Simulation summary

Within DFT-r2SCAN, AsLaPdRhSn in P4/nmm is found to have a density of states at the Fermi energy including spin-orbit interaction of 0.47 per eV per atom. Ca₂CoO₄ in P2₁/c was studied in r²SCAN+U, where its highest spin moment in any atom-centred sphere equals 2.94 μB and its E(best non-AM order) − E(best AM order) equals -6.3 meV per magnetic atom.